Simulation summary

Cu3Mo2O10 [P2_1/c, No. 14] was studied in DFT (r2SCAN), where its net moment equals 0.1 μB/atom.
KMnZrSe3 [Cmcm, No. 63] was studied in r2SCAN+rVV10, where its net moment equals 0.7 μB/atom.
Within DFT (r2SCAN), Rb2LiCaF6 [P4/mmm, No. 123] is found to have a net moment of 0.1 μB/atom.
Fe2GeO5 [Cmcm] was studied in r2SCAN+U, where its net moment equals 0.0 μB/atom.
Within DFT (r2SCAN), ZrFe4B2 [P4_2/mnm, No. 136] is found to have a net moment of 1.2 μB/atom.
Within r2SCAN+rVV10, C12H12CoN4O4 [C2/c, No. 15] is found to have a net moment of 0.0 μB/atom.
Within DFT (r2SCAN), La2NbPt3Si4 [P-4m2, No. 115] is found to have a net moment of 0.0 μB/atom.
MgNi2O4 [Cmcm] was studied in r2SCAN+U, where its net moment equals 0.3 μB/atom.
Within DFT (r2SCAN), FeRh5Ir6 [Immm, No. 71] is found to have a net moment of 0.0 μB/atom.
Within DFT (r2SCAN), PuPdP [P63/mmc] is found to have a net moment of 0.0 μB/atom.
CsCe2NiS5 [Immm, No. 71] was studied in DFT (r2SCAN), where its net moment equals 0.0 μB/atom.
Within r2SCAN+U+rVV10, C2H9Cl2NNiO4 [P21] is found to have a net moment of 0.1 μB/atom.
Within DFT (r2SCAN), Sr2La2MgRu3O12 [P2_1/c, No. 14] is found to have a net moment of 0.3 μB/atom.
Within r2SCAN+U, Cs2RbMo3F12 [R-3m, No. 166] is found to have a net moment of 0.2 μB/atom.
Within r2SCAN+rVV10, Na3Cd2NpSe6 [C2/m, No. 12] is found to have a net moment of 0.0 μB/atom.
FeTi5(PO4)6 [P1] was studied in r2SCAN+U, where its net moment equals 0.0 μB/atom.